Computed values

PBE+D3(BJ) gives neutral W on the Ta site (W_Ta) in trigonal TaWS2Se2 [P3m1, no. 156] (24-atom supercell) a density of states within about 0.4 eV of the Fermi level of 0.289 states/eV per atom.

PBEsol gives As replacing S (As_S) (next to 2 Mo and 1 Re) in orthorhombic ReMoS2Te2 [Imm2, no. 44] (As doping level: 25%) (remark: doubtful: the average over energy may be far from the value at the Fermi level itself, and can even change the other way) a density of states within about 0.4 eV of the Fermi level of 0.503 states/eV per atom.